Calculated properties

Formula  Symmetry  Case  Functional  Remark  Result
La6NiSn2  Fm-3m  -  PET-OMat-S (machine-learned potential)  without LO-TO splitting  highest zone-center phonon 169 cm-1
CaMgIn  P-62m  -  DFT-HSE06  doubtful: it includes the strain energy of another functional's geometry  formation energy -0.4 eV/atom
Ti4CuAl3  P4/mmm  Sn substituting for Al (site 2 of 2), 1 in 12  DFT-r2SCAN  -  density of states within about 0.4 eV of the Fermi level 0.797 states/eV per atom
W2MoCrN4  P-6m2  neutral W-site vacancy (VW), relative to the pure elements, supercell of 32 atoms  PET-MAD-S 1.6 (machine-learned potential)  -  formation energy -1.0 eV